Calculated properties

We ran SevenNet-l3i5 (machine-learned potential) on Ba2ZrMoO6 (Fm-3m) (-2.4% uniaxial strain along [111]) and found that its E_strained − E_unstrained is 4.276 meV atom⁻¹ and its uniaxial tensile stress (negative in compression) is -3.839 GPa.
We ran LDA on cubic SrTiO3 (Pm-3m) (-1% uniaxial strain along [110]) and found that its E_strained − E_unstrained is 1.126 meV atom⁻¹ and its uniaxial tensile stress (negative in compression) is -3.162 GPa.
When a 2D form of ReMo2S3Se3 (isotropic in-plane strain of +0.75%) is calculated with GGA-PBEsol, the E_strained − E_unstrained is 0.144 meV atom⁻¹ and the mean normal membrane stress (tension positive) is 0.524 N/m.
We ran MACE-MPA-0+D3(BJ) (machine-learned potential) on rhombohedral ScKSTe (No. 160) (under uniaxial strain of +1.5% in the [11-20] direction) and found that its E_strained − E_unstrained is 1.111 meV atom⁻¹ and its uniaxial tensile stress (negative in compression) is 0.888 GPa.
When trigonal In6SbAs5 (No. 156) (under uniaxial strain of -2% in the [0001] direction) is calculated with GFN1-xTB (tight binding), the E_strained − E_unstrained is 1.779 meV atom⁻¹ and the uniaxial tensile stress (negative in compression) is -0.952 GPa.
We ran GGA-PBEsol on orthorhombic PbTiBa2O6 (No. 38) (+2.25% [001]/[010] shear strain) and found that its E_strained − E_unstrained is 1.261 meV atom⁻¹ and its shearing stress is 1.236 GPa.
When trigonal Ba3Si6N4O9 (No. 143) (+3% biaxial strain parallel to (0001)) is calculated with GGA-PBEsol, the E_strained − E_unstrained is 15.36 meV atom⁻¹ and the mean biaxial stress (tension positive) is 5.859 GPa.
When hcp Ag (No. 194) (-1% biaxial strain parallel to (0001)) is calculated with PET-OMat-S (machine-learned potential), the E_strained − E_unstrained is 1.345 meV atom⁻¹ and the mean biaxial stress (tension positive) is -1.337 GPa.
We ran PET-OMAD-S (machine-learned potential) on ScNi6AsP3 (P-6m2) (+2.4% uniaxial strain along [0001]) and found that its E_strained − E_unstrained is 4.069 meV atom⁻¹ and its uniaxial tensile stress (negative in compression) is 4.507 GPa.
We ran GGA-PBE on CsAuAgCl3 (Ama2) (+1.2% biaxial strain in the (001) plane) and found that its E_strained − E_unstrained is 0.337 meV atom⁻¹ and its mean biaxial stress (tension positive) is 0.126 GPa.
When trigonal GaIn3Se2S2 (No. 156) (+4.5% biaxial strain parallel to (0001)) is calculated with PET-MAD-S 1.6+D3(BJ) (machine-learned potential), the E_strained − E_unstrained is 29.28 meV atom⁻¹ and the mean biaxial stress (tension positive) is 3.661 GPa.
When hexagonal Y2O2S (P-3m1) (+2% biaxial strain in the (11-20) plane, other dimensions held) is calculated with PET-OMat-S (machine-learned potential), the E_strained − E_unstrained is 10.47 meV atom⁻¹ and the mean biaxial stress (tension positive) is 4.862 GPa.